First-principles data

[r²SCAN] ZrScN (No. 123): volume = 15.4 Å³ per atom